amorphous multicomponent oxide with In, Ga and Zn cations in a mole ratio of 1:1:4, Zn atom (bonded to 4 O; 3.75 Å from the defect) at an O vacancy (charge 0; the missing O was bonded to 4 Zn; nearest metals Zn at 1.7 Å, Zn at 1.9 Å, Zn at 1.9 Å, Zn at 3.0 Å and In at 3.4 Å) / HSE06 on r²SCAN geometries (remark: such values missed their lab check; a learned potential made the glass) / ⁶⁷Zn quadrupolar coupling constant C_Q: 18.9 MHz
indium zinc oxide (amorphous, 1 In per 1 Zn), Zn atom (bonded to 4 O; 3.73 Å from the defect) at interstitial H (charge -1; as a hydroxyl; nearest metals Zn at 2.5 Å, Zn at 2.6 Å, Zn at 2.7 Å, In at 2.8 Å and Zn at 3.0 Å) / LAK on r²SCAN geometries (remark: such values missed their lab check; a learned potential made the glass; it may ionize in a larger cell; metals trap two of the electrons, and in HSE06 such forms are almost never as stable as charge +1; includes a lasting rearrangement of the glass) / ⁶⁷Zn quadrupolar coupling constant C_Q: 26.0 MHz
amorphous InGaZnO4 of low density (5.53 g/cm³), Zn atom (bonded to 3 O and 1 H; to 4 O without the defect; 1.78 Å from the defect) at an O vacancy holding two H (charge 0; as two H on metals; the missing O was bonded to 2 In, 1 Ga and 1 Zn; nearest metals Ga at 1.7 Å, Zn at 2.1 Å, In at 2.5 Å, In at 2.8 Å and Ga at 2.9 Å) / HSE06 on r²SCAN geometries (remark: such values missed their lab check; a learned potential made the glass; the sign means little, as η is near 1) / ⁶⁷Zn quadrupolar coupling constant C_Q: 25.0 MHz
gallium zinc oxide (amorphous, 1 Ga per 1 Zn), Zn atom (bonded to 5 O; 2.83 Å from the defect) at interstitial H (charge -1; as H on metal; nearest metals Zn at 1.7 Å, Zn at 1.9 Å, Zn at 2.3 Å, Zn at 2.8 Å and Zn at 3.0 Å) / LAK on r²SCAN geometries (remark: such values missed their lab check; a learned potential made the glass; usually not the lowest form at this charge; includes a lasting rearrangement of the glass) / ⁶⁷Zn quadrupolar coupling constant C_Q: 13.6 MHz
gallium zinc oxide (amorphous, 1 Ga per 2 Zn), Zn atom (bonded to 4 O; 2.51 Å from the defect) at interstitial H (charge -1; as a hydroxyl; nearest metals Zn at 2.4 Å, Ga at 2.5 Å, Zn at 2.5 Å, Zn at 2.5 Å and Ga at 3.0 Å) / r²SCAN (remark: such values missed their lab check; a learned potential made the glass; metals trap two of the electrons, and in HSE06 such forms are almost never as stable as charge +1) / ⁶⁷Zn quadrupolar coupling constant C_Q: -15.6 MHz / electric field gradient asymmetry parameter: 0.17
amorphous In-Ga-Zn oxide (In:Ga:Zn = 2:1:3), Zn atom (bonded to 4 O; 3.49 Å from the defect) at interstitial H (charge +1; as a hydroxyl; nearest metals In at 2.3 Å, Zn at 2.5 Å, In at 2.6 Å, Zn at 3.0 Å and In at 3.1 Å) / LAK on r²SCAN geometries (remark: such values missed their lab check; a learned potential made the glass) / ⁶⁷Zn quadrupolar coupling constant C_Q: 34.6 MHz
indium zinc oxide (amorphous, 1 In per 2 Zn), Zn atom (bonded to 4 O; 2.71 Å from the defect) at interstitial H (charge -1; as a hydroxyl; nearest metals Zn at 2.5 Å, Zn at 2.5 Å, Zn at 2.7 Å, In at 2.9 Å and Zn at 3.1 Å) / LAK on r²SCAN geometries (remark: such values missed their lab check; a learned potential made the glass; it may ionize in a larger cell; metals trap two of the electrons, and in HSE06 such forms are almost never as stable as charge +1; includes a lasting rearrangement of the glass) / ⁶⁷Zn quadrupolar coupling constant C_Q: -22.5 MHz
indium zinc oxide (amorphous, 1 In per 5 Zn), Zn atom (bonded to 4 O; 3.85 Å from the defect) at interstitial H (charge -1; as a hydroxyl; nearest metals Zn at 2.3 Å, Zn at 2.4 Å, Zn at 2.4 Å, Zn at 2.5 Å and In at 2.8 Å) / HSE06 on r²SCAN geometries (remark: such values missed their lab check; a learned potential made the glass; it may ionize in a larger cell; metals trap two of the electrons, and in HSE06 such forms are almost never as stable as charge +1) / ⁶⁷Zn quadrupolar coupling constant C_Q: -20.9 MHz
amorphous multicomponent oxide with In, Ga and Zn cations in a mole ratio of 3:1:2, Zn atom (bonded to 5 O; to 3 O without the defect; 3.79 Å from the defect) at interstitial H (charge +1; as a hydroxyl; nearest metals Zn at 2.4 Å, In at 2.7 Å, In at 2.7 Å, In at 2.7 Å and Ga at 3.4 Å) / LAK on r²SCAN geometries (remark: such values missed their lab check; a learned potential made the glass) / ⁶⁷Zn quadrupolar coupling constant C_Q: -39.0 MHz
amorphous multicomponent oxide with In, Ga and Zn cations in a mole ratio of 1:3:2, Zn atom (bonded to 4 O at 1.92 to 2.06 Å) (the higher in coupling of 2 such), quenched structure 3, no defects / LAK on r²SCAN geometries (remark: such values missed their lab check; a learned potential made the glass) / ⁶⁷Zn quadrupolar coupling constant C_Q: 33.4 MHz
amorphous multicomponent oxide with In, Ga and Zn cations in a mole ratio of 4:2:3, Zn atom (bonded to 5 O; to 4 O without the defect; 2.48 Å from the defect) at interstitial H (charge +1; as a hydroxyl; nearest metals Zn at 2.5 Å, Zn at 2.5 Å, In at 2.5 Å, Ga at 2.8 Å and Ga at 2.8 Å) / r²SCAN (remark: such values missed their lab check; a learned potential made the glass) / ⁶⁷Zn quadrupolar coupling constant C_Q: 30.3 MHz / electric field gradient asymmetry parameter: 0.69
indium zinc oxide (amorphous, 1 In per 3 Zn), Zn atom (bonded to 4 O at 1.94 to 1.98 Å), quenched structure 1, no defects / r²SCAN (remark: such values missed their lab check; a learned potential made the glass) / ⁶⁷Zn quadrupolar coupling constant C_Q: -10.9 MHz / electric field gradient asymmetry parameter: 0.72
amorphous multicomponent oxide with In, Ga and Zn cations in a mole ratio of 5:1:6, Zn atom (bonded to 4 O at 1.94 to 2.03 Å), quenched structure 1, no defects / r²SCAN (remark: such values missed their lab check; a learned potential made the glass) / ⁶⁷Zn quadrupolar coupling constant C_Q: -13.4 MHz / electric field gradient asymmetry parameter: 0.36
gallium zinc oxide (amorphous, 5 Ga per 1 Zn), Zn atom (bonded to 4 O; 3.66 Å from the defect) at an O vacancy holding two H (charge 0; as two H on metals; the missing O was bonded to 3 Ga; nearest metals Ga at 1.6 Å, Ga at 2.0 Å, Ga at 2.1 Å, Ga at 3.5 Å and Ga at 3.5 Å) / HSE06 on r²SCAN geometries (remark: such values missed their lab check; a learned potential made the glass) / ⁶⁷Zn quadrupolar coupling constant C_Q: -29.5 MHz
amorphous multicomponent oxide with In, Ga and Zn cations in a mole ratio of 2:1:1, Zn atom (bonded to 4 O; 2.48 Å from the defect) at interstitial H (charge -1; as a hydroxyl; nearest metals Zn at 2.4 Å, Zn at 2.5 Å, In at 2.6 Å, In at 2.8 Å and In at 3.0 Å) / r²SCAN (remark: such values missed their lab check; a learned potential made the glass; metals trap two of the electrons, and in HSE06 such forms are almost never as stable as charge +1; the sign means little, as η is near 1) / ⁶⁷Zn quadrupolar coupling constant C_Q: -15.5 MHz / electric field gradient asymmetry parameter: 0.98
amorphous In-Ga-Zn oxide (In:Ga:Zn = 1:4:1), Zn atom (bonded to 5 O at 1.99 to 2.17 Å), defect-free, quenched sample 1 / HSE06 on r²SCAN geometries (remark: such values missed their lab check; a learned potential made the glass) / ⁶⁷Zn quadrupolar coupling constant C_Q: 8.8 MHz